DFT results

[r2SCAN meta-GGA] (1 1 1)-oriented Ag2F7Mg2 surface (Fd-3m, no. 227): surface energy = 0.50 J/m2
[HSE06 hybrid DFT] Sr2P2S6 (R-3): calculated least direct gap = 4.25 eV
[DD-RSH-CAM] natroxalate (sodium ethanedioate): calculated excess of the least direct gap over the band gap by DD-RSH-CAM = 0.03 eV
[r2SCAN meta-GGA] CaRe2Si2 (Imma, no. 74): phonon-limited resistivity at 300 K = 41.6 μΩ cm